Computed values

Compound & Space group & Functional & Volume [Å³/atom] \\
\hline
MoReS2Se2 & P3m1 & PBE+D3(BJ) & 18.0 \\